Computed values

According to PBE0-D3(BJ)//ωB97X-D3(BJ), the gas-phase dissociative electron attachment e⁻ + WOCl4(NCMe) → WCl4(NCMe) + O⁻ (NCMe: acetonitrile) (remark: not checked against measurements) has a thermochemical threshold energy at 0 K of 4.21 eV.

At the CCSD(T)//ωB97X-D3(BJ) level, the EI fragmentation pathway BeI + e⁻ → Be⁺ + I + 2e⁻ (gas phase) (remark: not checked against measurements) shows a thermochemical threshold energy at 0 K of 11.47 eV.

At the ωB97M-V//ωB97X-D3(BJ) level, the gas-phase DEA reaction CFCl₂Br + e⁻ → CFClBr⁻ + Cl (remark: not checked against measurements) shows a thermochemical threshold energy at 0 K of 1.02 eV.

According to r2SCAN-D4//ωB97X-D3(BJ), the gas-phase DEA reaction SnBrI₂ + e⁻ → SnBrI⁻ + I (remark: not checked against measurements) has a thermochemical threshold energy at 0 K of -0.75 eV.

At the PBE0-D3(BJ)//ωB97X-D3(BJ) level, the electron-induced heterolytic cleavage RhCl(NH₂) → Rh(NH₂)⁺ + Cl⁻ in the gas phase (remark: not checked against measurements; a ground state's spin is unsure) shows a thermochemical threshold energy at 0 K of 7.33 eV.

At the ωB97M-V//ωB97X-D3(BJ) level, the gas-phase dissociative electron attachment e⁻ + SnH(OMe) → SnH⁻ + OCH3 (remark: not checked against measurements) shows a thermochemical threshold energy at 0 K of 2.13 eV.

According to r2SCAN-D4//ωB97X-D3(BJ), the gas-phase ion-pair formation e⁻ + ScH(OMe)2 → Sc(OMe)2⁺ + H⁻ + e⁻ (remark: not checked against measurements) has a thermochemical threshold energy at 0 K of 7.87 eV.

According to ωB97M-V//ωB97X-D3(BJ), the gas-phase dissociative ionization e⁻ + Zn(OAc)2 → Zn(OAc) + OAc⁺ (rearranged) + 2 e⁻ (remark: not checked against measurements) has a thermochemical threshold energy at 0 K of 12.12 eV.

According to B2GP-PLYP-D3(BJ)//ωB97X-D3(BJ), the gas-phase dissociative ionization e⁻ + Sn(NEtMe)3 → Sn(NEtMe)2⁺ + NEtMe + 2 e⁻ (remark: not checked against measurements) has a thermochemical threshold energy at 0 K of 7.69 eV.

According to r2SCAN-D4//ωB97X-D3(BJ), the gas-phase dissociative ionization e⁻ + RuF6 → RuF5⁺ + F + 2 e⁻ (remark: not checked against measurements) has a thermochemical threshold energy at 0 K of 14.11 eV.

At the B2GP-PLYP-D3(BJ)//ωB97X-D3(BJ) level, the gas-phase dissociative electron attachment e⁻ + AcOtBu → CH3C(O)OC(CH3)2 + CH3⁻ (parent molecule: tert-butyl acetate) (remark: not checked against measurements) shows a thermochemical threshold energy at 0 K of 3.68 eV.

According to r2SCAN-D4//ωB97X-D3(BJ), the gas-phase electron-impact dissociative ionization e + GaH(NH₃) → GaH⁺ + NH₃ + 2e (remark: not checked against measurements) has a thermochemical threshold energy at 0 K of 8.81 eV.

At the PBE0-D3(BJ)//ωB97X-D3(BJ) level, dissociative electron capture by Co(CO)₂(NO)(OH₂) in the gas phase giving Co(CO)₂(OH₂) + NO⁻ (remark: not checked against measurements) shows a thermochemical threshold energy at 0 K of 1.71 eV.

According to B2GP-PLYP-D3(BJ)//ωB97X-D3(BJ), the gas-phase electron-impact dissociative ionization e + Mo(CO)₂(N₂) → Mo(CO)(N₂)⁺ + CO + 2e (remark: not checked against measurements) has a thermochemical threshold energy at 0 K of 8.98 eV.

According to PBE0-D3(BJ)//ωB97X-D3(BJ), the gas-phase ion-pair formation e⁻ + MgI(NH2) → Mg(NH2)⁺ + I⁻ + e⁻ (remark: not checked against measurements) has a thermochemical threshold energy at 0 K of 7.68 eV.

According to B2GP-PLYP-D3(BJ)//ωB97X-D3(BJ), the gas-phase dissociative electron attachment e⁻ + Ge(OMe)2 → Ge(OMe)⁻ + OCH3 (remark: not checked against measurements) has a thermochemical threshold energy at 0 K of 3.39 eV.

At the B2GP-PLYP-D3(BJ)//ωB97X-D3(BJ) level, the gas-phase dissociative ionization e⁻ + Mo(O)H2 → Mo(O)H⁺ + H + 2 e⁻ (remark: not checked against measurements) shows a thermochemical threshold energy at 0 K of 10.70 eV.

At the CCSD(T)//ωB97X-D3(BJ) level, the gas-phase dissociative ionization e⁻ + MoMeF5 → MoMeF4⁺ + F + 2 e⁻ (remark: not checked against measurements; some of this molecule's thresholds have a large triples correction; a ground state's spin is unsure) shows a thermochemical threshold energy at 0 K of 12.51 eV.

At the r2SCAN-D4//ωB97X-D3(BJ) level, the gas-phase dissociative ionization e⁻ + InMe(iBu) → InMe⁺ + iBu + 2 e⁻ (remark: not checked against measurements) shows a thermochemical threshold energy at 0 K of 8.18 eV.

According to B2GP-PLYP-D3(BJ)//ωB97X-D3(BJ), the gas-phase dissociative ionization e⁻ + CuCp(thf) → Cu(thf) + Cp⁺ + 2 e⁻ (thf: tetrahydrofuran) (remark: not checked against measurements) has a thermochemical threshold energy at 0 K of 11.41 eV.

According to CCSD(T)//ωB97X-D3(BJ), the gas-phase dissociative ionization e⁻ + GeBr3I → GeBr3 + I⁺ + 2 e⁻ (remark: not checked against measurements) has a thermochemical threshold energy at 0 K of 12.66 eV.

At the CCSD(T)//ωB97X-D3(BJ) level, the electron-induced heterolytic cleavage SiH₂ClI → SiH₂I⁺ + Cl⁻ in the gas phase (remark: not checked against measurements) shows a thermochemical threshold energy at 0 K of 8.64 eV.

At the B2GP-PLYP-D3(BJ)//ωB97X-D3(BJ) level, the gas-phase dissociative ionization e⁻ + IrCl(CO) → IrCl + CO⁺ + 2 e⁻ (remark: not checked against measurements) shows a thermochemical threshold energy at 0 K of 16.75 eV.

At the B2GP-PLYP-D3(BJ)//ωB97X-D3(BJ) level, the gas-phase dissociative electron attachment e⁻ + SiOCl2 → SiCl2⁻ + O (remark: not checked against measurements) shows a thermochemical threshold energy at 0 K of 4.30 eV.